Simulation summary

crystal & space group & case & method & remark & Ea for diffusion at constant cv [eV] \\
\hline
AlRu & Pm-3m & tungsten diffusion by exchange with a vacancy, substituting for Al, as a complex with a vacant Al site & optB86b-vdW on r²SCAN geometries & the same calculation in r2SCAN missed its lab check; the vacancy wasn't relaxed in its final electronic state & 4.37 \\
ZrN & Fm-3m & sodium diffusion by exchange with a vacancy, substituting for Zr, as a complex with a vacant Zr site & r²SCAN & this method missed its lab check & 3.86 \\
MoN & Pnma & ruthenium diffusion by exchange with a vacancy, on the Mo site, paired with a V_Mo, axes b < c < a & PBEsol on r²SCAN geometries & the same calculation in r2SCAN missed its lab check; the perfect host can distort, which makes this less sure; a lower path may be missing & 2.88 \\
W₂N & I4₁/amd & tantalum diffusion by exchange with a vacancy, substituting for W, as a complex with a vacant W site & PBEsol on r²SCAN geometries & the same calculation in r2SCAN missed its lab check; may be off by 1 eV or more, as the host rearranges round the W vacancy; the host's order may not be its lowest; a lower path may be missing & 4.76 \\